First-principles data

HSE06 on r2SCAN geometries gives an O atom (bonded to 2 In and 1 Ga at 1.81 to 2.17 Å) in amorphous InGaZnO4 of low density (5.53 g/cm³) (defect-free, quenched sample 6) (remark: such values missed their lab check; a learned potential made the glass) a quadrupole coupling C_Q of ¹⁷O of 5.12 MHz.